Calculations on the aqueous cleavage of the Si-O bond of SiF3-OZr(OH)3 (a cluster model of a silicate of Zr) by F⁻ (3 further explicit waters, etchant at 1 mol/L, associative path) with ωB97M-V/SMD//B3LYP-D4 (remark: this method missed its lab check; includes the metal's uptake of water; the metal may hold too few waters; forms with a further bridge, which can be much lower, were left out) yield a relative free energy ΔG of the adduct INT3 at 25 °C with the separated reactants as reference of -62.0 kJ mol⁻¹, a TS4 Gibbs energy ΔG referenced to the separate reactants at 25 °C (Si–O bond rupture) of -23.3 kJ mol⁻¹ and a free energy of the product complex with respect to the isolated reactants at 25 °C of -39.7 kJ mol⁻¹.
With r²SCAN-D4/SMD//B3LYP-D4, we obtain for the aqueous cleavage of the Si-N bond of SiF3-NHSiH3 (a cluster model of silicon nitride) by acid hydrolysis with H3O⁺ (6 further explicit waters, etchant at 1 mol/L, associative path) (remark: this method missed its lab check) a relative free energy ΔG of the adduct INT3 at 25 °C with the separated reactants as reference of -13.4 kJ mol⁻¹ and a free energy of the product complex with respect to the isolated reactants at 25 °C of -38.3 kJ mol⁻¹.